Calculated properties

HSE predicts that Li$_{4}$B$_{2}$O$_{5}$ (Pca2$_{1}$) has a computed least direct gap of 6.34 eV.